First-principles data

- CsSbN₂ in Fd3̄m, cubic, at 4 GPa: LC-ωPBE computed energy band gap 7.72 eV